## rutile TiO2 in P42/mnm, (100) surface, 9.2 Å film
PBE results
remark: doubtful: it includes the strain energy of another functional's geometry
surface formation energy: 0.62 J/m2
measured: TiO2 (rutile, P42/mnm): mean surface energy 2.2 J/m² (anhydrous surface)

## TiPdSi2 in Pmc21, (010) surface, 14.3 Å film
PBEsol results
surface formation energy: 1.58 J/m2

## TiAl in P-6m2, (11-20) surface, 5.7 Å film
PBE results
remark: doubtful: it includes the strain energy of another functional's geometry
surface formation energy: 1.49 J/m2

## cubic ZrN(001) slab, 11.4 Å slab
PBEsol results
surface formation energy: 1.60 J/m2

## wurtzite BN(11-20) slab, 12.7 Å slab
PBEsol results
surface formation energy: 2.56 J/m2

## Cd2HgTe3 in I-4m2, (100) surface, 4.7 Å film
WC results
remark: doubtful: it includes the strain energy of another functional's geometry
surface formation energy: 0.19 J/m2

## V2CuO6(100) slab in P-1, No. 2, 13.8 Å slab
PBEsol results
surface formation energy: 0.45 J/m2

## Ni3S2 in R32, (10-11) surface, 12.2 Å film
PET-OMat-S (machine-learned potential) results
surface formation energy: 0.70 J/m2

## Sn2STe in R-3m, (11-20) surface, 6.4 Å film
PW91 results
remark: doubtful: it includes the strain energy of another functional's geometry
surface formation energy: 0.39 J/m2

## rock-salt TlI(110) slab, 7.6 Å slab
PBE results
surface formation energy: 0.15 J/m2

## wurtzite AlN(11-20) slab, 4.7 Å slab
PBE results
surface formation energy: 2.29 J/m2

## PtNiSi2 in Pmn21, (100) surface, 5.3 Å film
PBE results
surface formation energy: 1.53 J/m2

## C49 TiSi2(001) slab, 10.7 Å slab
MACE-MPA-0 (machine-learned potential) results
surface formation energy: 1.90 J/m2

## PdCo(10-10) slab in P-3m1, No. 164, 9.1 Å slab
PET-OMat-S (machine-learned potential) results
surface formation energy: 1.50 J/m2

## hcp Os(10-10) slab, 11.9 Å slab
PET-OMat-S (machine-learned potential) results
surface formation energy: 3.26 J/m2

## ScInO3(10-10) slab in P6_3/mmc, No. 194, 6.0 Å slab
MACE-MPA-0+D3(BJ) (machine-learned potential) results
surface formation energy: 1.26 J/m2